Computed values

| formula | symmetry | theory | change of the mean refractive index with pressure [10⁻³ per GPa] | largest stress-optic coefficient [per TPa] | largest acousto-optic figure of merit for longitudinal sound [10⁻¹⁵ s³/kg] | largest Brillouin figure n⁷p²/ρv [10⁻⁹ m² s/kg] |
|---|---|---|---|---|---|---|
| Cl6TaTl | R-3 | r2SCAN+rVV10 | 62.33 | 65.44 | 190.6 | 762.4 |
| Ba2F2O2 | C2/m | r2SCAN+rVV10 | 4.90 | 7.4 | 4.62 | 108.7 |
| Cs2Sn2BrCl5 | Pc | r2SCAN+rVV10 | 88.66 | 95.5 | 379.55 | 1805.3 |
| Ba2IP | R-3m | r2SCAN+rVV10 | 30.62 | 17.5 | 37.6 | 810.7 |
| HgNa2S4Si | I-4 | r²SCAN | 6.45 | 106.51 | 7.38 | 147.4 |
| Cl6TeZn4 | F-43m | r²SCAN | 20.26 | 43.7 | 14.13 | 210.5 |
| CsSrPS4 | Pnma | r2SCAN+rVV10 | 49.31 | 19.07 | 70.1 | 1020.6 |
| AcI3 | P63/m | r2SCAN+rVV10 | 38.14 | 8.75 | 49.7 | 508.1 |
| ZnCl2 | I-42d | r2SCAN+rVV10 | 42.68 | 28.7 | 37.03 | 439.8 |
| AlKTe2 | I4/mcm | r2SCAN+rVV10 | 46.10 | 32.1 | 69.64 | 1367.7 |
| Au3Cl6Sc | P-31c | r2SCAN+rVV10 | 64.07 | 47.5 | 240.9 | 1265.7 |
| SrZnSnSe4 | I222 | r²SCAN | 39.66 | 25.23 | 69.86 | 1700.4 |
| CsNaTe | P4/nmm | r²SCAN | 21.14 | 18.45 | 14.8 | 227.9 |
| MoO3 | I23 | r2SCAN+rVV10 | 25.63 | 189.86 | 360.01 | 2941 |
| BaF6Pb | C2/m | r2SCAN+rVV10 | 9.45 | 22.7 | 12.1 | 131.7 |
| As2BCs3 | P21/c | r2SCAN+rVV10 | 61.93 | 70.37 | 247.2 | 2031.7 |